First-principles data

| crystal | symmetry | theory | result |
|---|---|---|---|
| Ga2Zn3CdAg2S8 | P1, No. 1 | r2SCAN+rVV10 | ρ 4.56 g/cc; formation energy with respect to competing phases 8 meV per atom; cohesion energy 3.48 eV atom⁻¹ |
| Ni3AlO6 | P21/m | DFT (r2SCAN) | ρ 5.16 g/cc; cohesion energy 5.00 eV atom⁻¹ |
| Zr3Cd3O (zirconium cadmium oxide) | Fd-3m, No. 227 | DFT (r2SCAN) | ρ 8.08 g/cc; formation energy with respect to competing phases 45 meV per atom; cohesion energy 4.19 eV atom⁻¹; electronic DOS g(E_F) 0.55 per eV per atom |
| PbMg8Zn3Te12 | P1 | r2SCAN+rVV10 | ρ 4.47 g/cc; formation energy with respect to competing phases 51 meV per atom; cohesion energy 3.01 eV atom⁻¹ |
| Ba2PdCu intermetallic | R3m, No. 160 | DFT (r2SCAN) | ρ 4.97 g/cc; cohesion energy 3.35 eV atom⁻¹ |
| Fe5Ga3Si2 (iron gallium silicide) | Cmcm, No. 63 | DFT (r2SCAN) | ρ 6.87 g/cc; formation energy with respect to competing phases 54 meV per atom; cohesion energy 4.25 eV atom⁻¹; electronic DOS g(E_F) 0.43 per eV per atom |
| TiRb2Te2Se | C2/c, No. 15 | r2SCAN+rVV10 | ρ 4.16 g/cc; cohesion energy 3.58 eV atom⁻¹ |
| LaCuZnAs2 (lanthanum copper zinc arsenide) | P3m1, No. 156 | r2SCAN+rVV10 | ρ 6.64 g/cc; formation energy with respect to competing phases 7 meV per atom; cohesion energy 4.08 eV atom⁻¹ |